RPBE//r2SCAN+rVV10 predicts that the reaction O-TaCl4* + H → O-TaCl3* + HCl (ligand's removal by a hydrogen atom; following O-H* + TaCl5 → O-TaCl4* + HCl; the grafted Ta is bonded to one O and one OH of the surface) on α-cristobalite SiO2(101) with 4.9 single silanols per nm² (1.63 nm² cell) (remark: not checked against measurements) has a reaction barrier with respect to the adsorbed initial state of 0.11 eV, a transition-state energy relative to the separated reactants of 0.15 eV, a reverse activation barrier Ea,r with respect to the adsorbed products of 0.77 eV and an effective activation barrier E_eff (maximum height of any state above any preceding state, desorption included) of 0.15 eV.
RPBE//r2SCAN+rVV10 gives the reaction SiH4(g) + H* → SiH3* + H2(g) (exchange with a surface group; the molecule's Si atom gives one of its own H atoms to the leaving group, and takes the surface's) at a surface Si atom that is rebonded to a step on hydrogen-passivated silicon (001) 2×1 surface having SB steps with rebonded edge atoms (4.73 nm² cell) (remark: not checked against measurements) an energy barrier measured from the adsorbed state of 2.26 eV, a transition-state energy relative to the separated reactants of 2.39 eV, an Eb,rev referenced to the adsorbed products of 2.36 eV and a ΔE‡_overall, largest rise from any state to a subsequent one, desorption step included of 2.39 eV.